Calculated properties

crystal & symmetry & method & ΔE_mix vs. Cm In4AlAs5 and Cm Ga4AlAs5 [meV/atom] \\
\hline
InGa7Al2As10 & Pm & PBE & 7.258 \\